HSE06-D3(BJ)//r²SCAN+rVV10 gives the reaction La* + PMe3(g) → La(PMe3)* at a top La atom (originally bonded to 9 F) on (0001) LaF3 (1.33 nm² supercell) (remark: not checked against measurements) a reaction energy of the ligand's uptake of -1.06 eV.
r2SCAN predicts that interstitial Bi in a-SiCN:H with 39 at.% H (charge state q = 0, lowest-energy site per supercell, averaged over supercells) (remark: this method missed its lab check; the glass is a bond-switching model) has a distance from Bi to its nearest atom of 2.29 Å.
rev-vdW-DF2 gives the reaction 1/2 [RhCl(CO)2]2(g) + 2 SiH2I2(g) → RhSi(s) + SiI4(g) + 2 CO(g) + 3/2 H2(g) + HCl(g) (remark: this method missed its lab check, putting depositions too far uphill) an electronic reaction energy of -0.19 eV, a reaction free energy with each gas at 1 bar (200 °C) of -2.01 eV, a reaction free energy with each gas at 1 bar (300 °C) of -2.35 eV and a reaction free energy with each gas at 1 bar (400 °C) of -2.69 eV.
r2SCAN predicts that a single N-for-O substitution in amorphous-phase Ga2O3 (charge state q = 0, N with Ga neighbors at 1.88 Å, 1.89 Å and 2.13 Å) (remark: a learned potential made the glass) has a Bader charge of that N of -1.18 e.
harmonic transition-state theory on r²SCAN+rVV10//rev-vdW-DF2 predicts that the reaction SiCl2I* → SiClI* + Cl* on Si-terminated NiSi2(111) (remark: the same calculation in rev-vdW-DF2 missed its lab check on barriers) has a log10 of the forward rate constant in s⁻¹ (200 °C) of 2.3, a log10 of the forward rate constant in s⁻¹ (300 °C) of 4.1, a log10 of the forward rate constant in s⁻¹ (400 °C) of 5.4 and a log10 of the backward rate constant in s⁻¹ (300 °C, per site at unit coverages) of 4.1.
rev-vdW-DF2 predicts that the reaction 1/2 [RhCl(CO)2]2(g) + 1/4 N2H4(g) → Rh(s) + 2 CO(g) + 1/4 N2(g) + HCl(g) (remark: this method missed its lab check, putting depositions too far uphill) has an electronic reaction energy of 1.54 eV, a reaction free energy with each gas at 1 bar (200 °C) of -0.34 eV, a reaction free energy with each gas at 1 bar (300 °C) of -0.69 eV and a reaction free energy with each gas at 1 bar (400 °C) of -1.03 eV.
r2SCAN gives vacancy-mediated Ag diffusion in tetragonal tungsten silicide (I4/mmm, No. 139) (replacing tungsten, with a tungsten-site vacancy as its partner) (remark: not checked against measurements; may not be converged with the cell's size) a solute-vacancy binding energy (positive if they attract) of 0.40 eV.
r²SCAN+rVV10 gives the etch step *CuCl + *Cl → CuCl2(g) (the Cu is an adatom, and takes Cl from the terrace) on Cu(100) with its terrace covered by 1.0 Cl per nm² (1.01 nm² supercell) (remark: not checked against measurements) a reaction energy (to the adsorbed products, before desorption) of 0.05 eV.
PBE0-D3(BJ)/SMD//B3LYP-D4 predicts that the aqueous-phase oxidation of GaCl2(H2O)-PH2 (a model cluster for GaP) with Br2 at the Ga-P bond (stepwise oxidation mechanism, 3 additional explicit waters, etchant concentration 1 mol/L) (remark: this method missed its lab check; the change with temperature is unreliable; the metal has fewer neighbors than in many solids, so may react far more easily than its film; the metal may hold too few waters; ωB97M-V's barriers on metals are below measured ones) has a log10 of the Eyring rate per bond in s⁻¹ (80 °C, 1 mol/L of etchant) of 9.5.
r²SCAN + Boltzmann transport with a constant mean free path predicts that ZrNiSi (Pnma) (r2SCAN structure, axes b < a < c) (remark: not checked against measurements) has a transverse orbital magnetoresistance Δρ/ρ (averaged over three axes, with field times mean free path at 100 T nm) of 3.2 %, a transverse orbital magnetoresistance Δρ/ρ (averaged over three axes, with field times mean free path at 1000 T nm) of 110 %, a longitudinal orbital magnetoresistance Δρ/ρ (averaged over three axes, with field times mean free path at 100 T nm) of 1.0 % and a longitudinal orbital magnetoresistance Δρ/ρ (averaged over three axes, with field times mean free path at 1000 T nm) of 13 %.
r²SCAN-D4//ωB97X-D3(BJ) predicts that gaseous RhOCl2 (name: dichlorooxorhodium) has an electronic energy of the quartet relative to the doublet of 0.46 eV.
harmonic transition-state theory on rev-vdW-DF2 gives the elementary step *Al(CH3CH(CH2)CH3)2F → *Al(CH3CH(CH2)CH3)F + *CH3CH(CH2)CH3 over the Al–Rh-terminated RhAl (110) facet (remark: this method missed its lab check on barriers) a log10 of the forward rate constant in s⁻¹ (200 °C) of 8.6, a log10 of the forward rate constant in s⁻¹ (300 °C) of 9.4, a log10 of the forward rate constant in s⁻¹ (400 °C) of 9.9, a log10 of the backward rate constant in s⁻¹ (300 °C, per site at unit coverages) of 8.2 and a log10 of the reaction probability per collision from the gas (300 °C) of 0.0.
scalar-relativistic r²SCAN predicts that a neutral Ne atom interacting with a neutral Ir atom in vacuum (sign convention: + for a positive Ir end, state: lowest found) has a dipole moment (2 Å apart) of -2.01 D, a dipole moment (2.2 Å apart) of -1.45 D, a dipole moment (2.4 Å apart) of -1.01 D, a dipole moment (2.6 Å apart) of -0.68 D and a dipole moment (2.8 Å apart) of -0.45 D.
r2SCAN predicts that an O atom (bonded to 1 In and 3 Zn; 3.07 Å from the defect) at an O vacancy holding one H (charge +1; as H on metal; the missing O was bonded to 4 Zn; nearest metals Zn at 1.9 Å, Zn at 2.1 Å, Zn at 2.4 Å, Zn at 2.8 Å and Zn at 2.9 Å) in amorphous oxide with a metal composition of In:Ga:Zn = 1:1:4 (remark: such values missed their lab check; a learned potential made the glass) has a quadrupole coupling C_Q of ¹⁷O of -2.95 MHz and a field-gradient asymmetry η of 0.68.
rev-vdW-DF2 predicts that an ordered monolayer of the thiol C18H38S (R-SH → RS* + H*, R = octadecyl, H* on a surface anion) on bare (-111) surface of the monoclinic polymorph of HfO2 (molecules packed at 4.58 per nm², 2 to a cell) (remark: this kind of calculation missed its lab check; such changes were mostly too negative; protons moved, so the layer isn't quite the equation's product) has a change in work function on coating (the step in the vacuum level, with no band bending) of -0.67 eV.
RPBE-D3//r²SCAN+rVV10 gives AlEt3 adsorbed on hydroxylated hexagonal La2O3(0001), with 10.0 OH per nm² (associative (non-dissociative) adsorption at 0.83 nm⁻²) (remark: not checked against measurements; one of several forms of this termination; counts from the monomer, though the vapour can be largely dimers; the surface is metastable, as it has a lower form) an adsorption energy (negative if bound) of -2.26 eV.